* IrPd2Sc3Sn3 (space group P-62m): r2SCAN average partial charge on scandium by Bader partitioning 1.60 e, average partial charge on iridium by Bader partitioning -1.62 e, average partial charge on palladium by Bader partitioning -1.46 e, average partial charge on tin by Bader partitioning -0.08 e